First-principles data

DFT (PBEsol) gives Li₂BaHgSb₂ [P3m1] a mean linear thermal expansion at 300 K in the full quasi-harmonic approximation by PBEsol of 23.8 10⁻⁶/K, a share of the other modes' expansion at 300 K that stiffening modes cancel, by PBEsol of 0.0 % and an adiabatic warming under pressure at 300 K by PBEsol of 12.4 K/GPa.

DFT (PBEsol) gives Ni3Ti-type TiPd₃ a mean linear thermal expansion at 300 K in the full quasi-harmonic approximation by PBEsol of 11.0 10⁻⁶/K, a share of the other modes' expansion at 300 K that stiffening modes cancel, by PBEsol of 0.0 % and a mismatch with 8 × 10⁻⁶/K of the mean linear thermal expansion from 300 to 1000 K by PBEsol of 2.7 10⁻⁶/K.

DFT (PBEsol) gives La₄Ge₃ [I-43d] a mean linear thermal expansion at 300 K in the full quasi-harmonic approximation by PBEsol of 10.7 10⁻⁶/K and a share of the other modes' expansion at 300 K that stiffening modes cancel, by PBEsol of 0.0 %.

PBEsol, fully quasi-harmonic gives TaAs [I4₁md] a mean linear thermal expansion at 300 K in the full quasi-harmonic approximation by PBEsol of 6.2 10⁻⁶/K.